Computed values

| Formula | Symmetry | Case | Method | Result |
|---|---|---|---|---|
| Pb2Zn3S2Se3 | No. 160 | using the Hg2Zn3S2Se3 cell parameters | optB86b-vdW | theoretical direct gap Eg,dir 1.249 eV |
| cesium bismuth fluoride (CsBi2F7) | No. 65 | external pressure of 2.5 GPa | HSE06 | theoretical direct gap Eg,dir 4.965 eV |
| orthorhombic mercuric oxide | - | biaxially strained by +2% in the (001) plane | HSE06+D3 | theoretical direct gap Eg,dir 2.993 eV; strain energy Es 2.960 meV/atom; average of the two in-plane principal stresses (tension taken as positive) 1.534 GPa |
| LiCa2PSe | No. 123 | - | DD-r2SCANH | theoretical direct gap Eg,dir 2.597 eV |
| RbK2NaBr4 | P2/m | -1.5% biaxial strain in the (001) plane | HSE06 | theoretical direct gap Eg,dir 5.341 eV |
| Bi2WO6 | Aea2 | -0.75% uniaxial strain along [010] | GW (G0W0 from HSE06) | theoretical direct gap Eg,dir 3.732 eV |
| magnesium cadmium zinc selenide (Mg2CdZn2Se5) | No. 160 | biaxially strained by +1% in the (0001) plane | GW (G0W0 from r2SCAN) | theoretical direct gap Eg,dir 2.426 eV |
| SrPdH6 | R-3m | on the lattice of SrNiH6 | HSE06 | theoretical direct gap Eg,dir 3.157 eV |
| Ba2Tl2O5 | Ima2 | -2.4% biaxial strain in the (001) plane | HSE06 | theoretical direct gap Eg,dir 0.189 eV; strain energy Es 9.449 meV/atom; average of the two in-plane principal stresses (tension taken as positive) -3.687 GPa |
| scandium gallium nitride (ScGa2N3) | No. 44 | - | vdW-DF3-opt1 | theoretical direct gap Eg,dir 2.561 eV |
| ScCuOS | No. 166 | - | GW (G0W0 from r2SCAN) | theoretical direct gap Eg,dir 2.437 eV |
| Ga2CS | I-42d | -1.2% biaxial strain in the (100) plane | HSE06 | theoretical direct gap Eg,dir 2.433 eV |